Neutral V_{Ge} (site 3 of 9) in ordered Ge0.5625Si0.4375 [Cm] (48 atoms per supercell) was studied in r²SCAN, where its mean outward displacement of first-shell atoms from the defect site equals -0.247 Å and its max. displacement of host atoms equals 0.262 Å.
Within r²SCAN, neutral Ag_{Sb} in AgSbO3 [C2/m] (30 atoms per supercell) is found to have a mean outward displacement of first-shell atoms from the defect site of 0.049 Å and a max. displacement of host atoms of 0.116 Å.
Within HSE, neutral V_{As} (next to 3 Al and 1 In) in InAl5As6 [C2] (48 atoms per supercell) is found to have a mean outward displacement of first-shell atoms from the defect site of -0.181 Å and a max. displacement of host atoms of 0.932 Å.
Within r²SCAN+rVV10, neutral Mo_{Te} (site 1 of 4) in TiMo3Te8 [Cm] (24 atoms per supercell) is found to have a mean outward displacement of first-shell atoms from the defect site of -0.137 Å and a max. displacement of host atoms of 0.291 Å.
Neutral v_{K} in K2AgVCl6 [P-3m1] (30 atoms per supercell) was studied in r²SCAN, where its mean outward displacement of first-shell atoms from the defect site equals 0.085 Å and its max. displacement of host atoms equals 0.132 Å.
Neutral V_{Co} (site 5 of 5) in TiTaRuCo5 [Pmm2] (32 atoms per supercell) was studied in r²SCAN, where its mean outward displacement of first-shell atoms from the defect site equals -0.037 Å and its max. displacement of host atoms equals 0.114 Å.
Within HSE, neutral V_{Sr} in BaSrBiAt [R3m] (28 atoms per supercell) is found to have a mean outward displacement of first-shell atoms from the defect site of 0.052 Å and a max. displacement of host atoms of 0.159 Å.
Within r²SCAN, neutral Cu_{Ni} in NiCu2In [P4/mmm] (32 atoms per supercell) is found to have a mean outward displacement of first-shell atoms from the defect site of 0.015 Å and a max. displacement of host atoms of 0.028 Å.
Neutral V_{W} in WO3 [P6_3/mcm] (24 atoms per supercell) was studied in r²SCAN, where its mean outward displacement of first-shell atoms from the defect site equals 0.192 Å and its max. displacement of host atoms equals 1.282 Å.
Neutral V_{Nb} in Nb2CP MAX phase (32 atoms per supercell) was studied in r²SCAN, where its mean outward displacement of first-shell atoms from the defect site equals -0.009 Å and its max. displacement of host atoms equals 0.087 Å.
A neutral Ru vacancy in Sr2RuFeO6 [C2/m] (40-atom cell) was studied in r²SCAN, where its mean outward displacement of first-shell atoms from the defect site equals 0.273 Å and its max. displacement of host atoms equals 0.368 Å.
Within r²SCAN, neutral V_{O} (4-fold site) in Sr2ZrTiO6 [C2/m] (30 atoms per supercell) is found to have a mean outward displacement of first-shell atoms from the defect site of 0.073 Å and a max. displacement of host atoms of 0.274 Å.
Within r²SCAN, neutral As_{Al} in GaAlPAs [P3m1] (36 atoms per supercell) is found to have a mean outward displacement of first-shell atoms from the defect site of 0.131 Å and a max. displacement of host atoms of 0.160 Å.
Neutral V_{In} (next to 10 In and 2 Y) in YIn7 [Fm-3m] (32 atoms per supercell) was studied in r²SCAN, where its mean outward displacement of first-shell atoms from the defect site equals -0.086 Å and its max. displacement of host atoms equals 0.542 Å.
Within r²SCAN, neutral V_{Au} (next to 6 Au, 2 Ga and 4 Y) in Y3Au7Ga4 [P-1] (28 atoms per supercell) (remark: doubtful: a label or description may not fit the structure that was computed) is found to have a mean outward displacement of first-shell atoms from the defect site of -0.213 Å.
Neutral V_{Se} in Pd5SnSe [P4/mmm] (28 atoms per supercell) was studied in r²SCAN, where its mean outward displacement of first-shell atoms from the defect site equals -0.073 Å and its max. displacement of host atoms equals 0.076 Å.
Within r²SCAN, neutral V_{Br} (11-fold site) in BaBr2 [P31m] (27 atoms per supercell) is found to have a mean outward displacement of first-shell atoms from the defect site of -0.013 Å and a max. displacement of host atoms of 0.102 Å.
Within r²SCAN, neutral V_{P} (next to 4 B) in Al2B4N3P3 [C222] (48 atoms per supercell) is found to have a mean outward displacement of first-shell atoms from the defect site of 0.223 Å and a max. displacement of host atoms of 0.246 Å.
Within r²SCAN, a neutral Zn vacancy (site 2 of 3) in Ba2Au3Zn4Ge [P-4m2] (30-atom cell) is found to have a mean outward displacement of first-shell atoms from the defect site of 0.084 Å and a max. displacement of host atoms of 0.124 Å.
A neutral vanadium-on-tantalum antisite defect in TaVSi [P-62m] (27 atoms per supercell) was studied in r²SCAN (remark: doubtful), where its mean outward displacement of first-shell atoms from the defect site equals -0.021 Å and its max. displacement of host atoms equals 0.046 Å.
Within r²SCAN, a neutral Sr-on-Pt antisite in Sr6IrPt [P-31c] (32-atom cell) is found to have a mean outward displacement of first-shell atoms from the defect site of 0.487 Å and a max. displacement of host atoms of 2.105 Å.
Within r²SCAN, neutral Sb_{Rh} (11-fold site) in SrRh6SbAs3 [P-6m2] (33 atoms per supercell) is found to have a mean outward displacement of first-shell atoms from the defect site of 0.048 Å and a max. displacement of host atoms of 0.371 Å.
Within GGA-PBEsol, neutral V_{P} (site 3 of 4) in CrSi4P4 [P1] (36 atoms per supercell) is found to have a mean outward displacement of first-shell atoms from the defect site of -0.284 Å and a max. displacement of host atoms of 0.823 Å.
A neutral Pt-on-Si antisite in Pt5PbSi [P4/mmm] (28-atom cell) was studied in r²SCAN, where its mean outward displacement of first-shell atoms from the defect site equals 0.134 Å and its max. displacement of host atoms equals 0.142 Å.